Formula & Space group & System & observed & Functional & Result \\
\hline
barium calcium tin arsenide BaCaSnAs2 & Cmc2_1 & - & - & HSEsol & calculated smallest direct gap 1.190 eV \\
perovskite MgGeO3 & Pnma & - & bulk modulus = 229 GPa (perovskite) & MACE-MPA-0+D3(BJ) (machine-learned potential) & bulk modulus 197 GPa \\
ordered HgS0.5Te0.5 & I-42d & - & - & DFT (PBEsol) & volume 30 Å³/atom \\
Ti3Ni2Cu & P-3m1 & - & - & r2SCAN meta-GGA & volume 14 Å³/atom \\
TiPd2 & I4/mmm & at 10 GPa & - & DFT (PBEsol) & calculated band gap 0.0 eV \\
CoPtAg2Al4 & P4mm & - & - & SevenNet-0 (machine-learned potential) & lowest optical phonon at the zone centre (negative if imaginary) 19.88 cm⁻¹ \\
TiVAs & P-62m & - & - & MACE-MPA-0 (machine-learned potential) & elastic constant C44 99.92 GPa; Poisson's ratio (Hill average) 0.288; longitudinal speed of sound in a polycrystal 6.400 km/s; transverse speed of sound in a polycrystal 3.489 km/s; elastic Debye temperature 473.5 K \\
indium aluminum carbide InAl2C & P6_3/mmc & - & - & DFT (PBEsol) & volume 15 Å³/atom \\
Ag9InSn2 intermetallic & P-6m2 & under biaxial strain of +3% in the (0001) plane & - & LDA (VWN) & density of states within about 0.4 eV of the Fermi level 0.323 states/eV per atom \\
Ga5C3N & P6_3mc & - & - & DFT (PBEsol) & volume 12 Å³/atom \\
Cd5Al2 intermetallic & C2/c & - & - & r2SCAN meta-GGA & reflectance at 589 nm 91.79 %; refractive index at 589 nm 0.812; extinction coefficient at 589 nm 6.025; refractive index at 193 nm 0.101; extinction coefficient at 193 nm 1.631 \\
YScIn2N4 & R3m & +1% biaxial strain in the (0001) plane & - & r2SCAN meta-GGA & lattice constant a 3.363 Å; lattice constant c 63.93 Å; density 6.676 g/cm³; mean distance to the nearest neighbour 2.336 Å; shortest distance from Sc to its first shell of neighbours 2.285 Å; longest distance from Sc to its first shell of neighbours 2.338 Å \\